Formula & Space group & Theory & Result \\
\hline
Tl2Cd(TeO3)2 & C2/m & r2SCAN+rVV10 & shortest Te–O distance 1.86 angstrom; shortest Cd–O distance 2.29 angstrom; shortest Tl–O distance 2.52 angstrom \\
Ca3P2 & P-3m1 & r2SCAN+rVV10 & shortest Ca–P distance 2.80 angstrom \\
CaCu5-type GdFe5 & P6/mmm & r2SCAN & shortest Fe–Fe distance 2.47 angstrom; shortest Gd–Fe distance 2.98 angstrom \\
WPtAu & P4/nmm & r2SCAN & shortest W–Pt distance 2.71 angstrom; shortest Au–Au distance 2.79 angstrom \\
DyErAg2O4 & P-3m1 & r2SCAN & shortest Ag–O distance 2.06 angstrom; shortest Er–O distance 2.25 angstrom; shortest Dy–O distance 2.27 angstrom \\
CuMg5Ni2O8 & P4/mmm & r2SCAN+U & shortest Ni–O distance 2.07 angstrom; shortest Mg–O distance 2.09 angstrom; shortest Cu–O distance 2.10 angstrom \\
BaScCo4P4 & P4/mmm & r2SCAN & shortest Co–P distance 2.18 angstrom; shortest Sc–P distance 2.90 angstrom; shortest Ba–P distance 3.31 angstrom \\
PbMgSn2Cl8 & P2/m & r2SCAN+rVV10 & shortest Mg–Cl distance 2.52 angstrom; shortest Sn–Cl distance 2.82 angstrom; shortest Pb–Cl distance 2.86 angstrom \\